We ran DFT (PBE) on MgCd<sub>3</sub>O<sub>4</sub> (space group Cm, No. 8) and found that its average Cd-site bond length (4 nearest neighbors) is 2.215 Å. We ran PBE+D3(BJ) on CdSn<sub>5</sub>O<sub>6</sub> (space group Cm, No. 8) and found that its average Cd-site bond length (4 nearest neighbors) is 2.341 Å. We ran DFT (LDA) on CuCdO2 (space group P3m1) (remark: doubtful) and found that its average Cd-site bond length (4 nearest neighbors) is 2.129 Å. When CdZn5O6 (space group Cm) is calculated with DFT (PBE), the average Cd-site bond length (4 nearest neighbors) is 2.196 Å.